We ran r²SCAN on La2Pd2Pt (Immm) and found that its bulk elastic modulus is 90 GPa.

We ran r2SCAN+rVV10 on 121Sb Mössbauer spectroscopy of Tl3ThSb3Se8 (R-3m) and found that its Sb Mössbauer shift δ (w.r.t. InSb) is -7.88 mm/s, its antimony nuclear quadrupole coupling e²Qq is -1.20 mm/s, its EFG V_zz (Sb) is 2.74 ×10²¹ V/m² and its η_Q(Sb) is 0.16.

When CaZn(TeO3)2 (C2/c) is calculated with r2SCAN+rVV10, the mean Ca Bader volume is 12.5 Å3, the mean Zn Bader volume is 11.7 Å3, the mean Te Bader volume is 21.3 Å3 and the mean O Bader volume is 16.9 Å3.

When MgTi4S8 (R-3m) is calculated with r²SCAN (remark: metallic, and in good metals electrons carry most of the heat), the B/G ratio is 1.38, the longitudinal acoustic velocity is 5.71 km/s, the shear sound velocity is 3.46 km/s, the v_m is 3.83 km/s, the θ_D is 425 K and the lower limit of lattice thermal conductivity is 0.98 W/mK.

We ran r²SCAN on Ca3Hf3MoN8 (R-3m) and found that its bulk elastic modulus is 171 GPa.

When Mg2InGa2 (P4/mbm) is calculated with r²SCAN, the hyperbolic spectral bandwidth Δ(ħω) is 0.00 eV and the absorptive part ε_2 of the interband dielectric function averaged from 800 to 2500 nm is 71.

When Sr2ScHfAs4 (P2/m) is calculated with r2SCAN+rVV10, the (ρλ)_max (worst transport axis) is 54.0 ×10⁻¹⁶ Ω m².

When Ag2NiCl6 (Pnnm) is calculated with r²SCAN, the avg. spin mag. moment per Ni (own + induced) is 1.76 Bohr magnetons.

We ran r2SCAN+rVV10 on BaCa2MnSe4 (Cmcm) and found that its electron mass parallel to the a-axis is 0.48 m_e, its m_e* along b is 0.79 m_e and its electron effective mass m_e* along the c direction is 1.1 m_e.

We ran GW (G₀W₀@r2SCAN) on Ba2Y2O5 (C2/m) and found that its theoretical band-gap energy is 4.84 eV.

We ran r²SCAN on ScPtSi2 (Cmcm) and found that its absorptive part ε_2 of the interband dielectric function averaged from 800 to 2500 nm is 28.

We ran r2SCAN+rVV10 on C10H12N2O (P-1) and found that its heat of formation is -0.12 eV per atom.

When Ce4ZnSe3 (Pm-3m) is calculated with r2SCAN+rVV10, the Ce–Se nearest-neighbor distance is 3.01 Å and the Ce–Zn nearest-neighbor distance is 3.01 Å.

When Ba2RhZn2 (C2/m) is calculated with r²SCAN, the EFG V_zz (Rh) is 4.85 ×10²¹ V/m² and the η_Q(Rh) is 0.49.

When La2Y3Pd2 (C2/m) is calculated with r²SCAN, the electronic DOS at the Fermi energy is 0.89 per eV per atom.

When IrAsBr2 (P3m1) is calculated with r2SCAN+rVV10 shifted to the HSE06 gap, the n(0) is 2.73, the optical permittivity ε_opt is 7.46, the real part of the complex refractive index at 589 nm is 2.99, the long-wavelength refractive-index anisotropy is 0.016, the optical birefringence at 589 nm is 0.062 and the direct absorption edge (α = 1 μm⁻¹) is 2.81 eV.